Stillinger-Weber (force field) run on CdHg4ZnSe3Te3 (#8) finished: atomic volume = 29.8 A^3/atom
PET-OMat-S (machine-learned potential) run on ordered WGe0.75Si1.25 (#38), neutral Si-on-W antisite (next to 2 Ge and 8 Si), 24-atom supercell, elemental reference states finished: energy of formation = 4.17 eV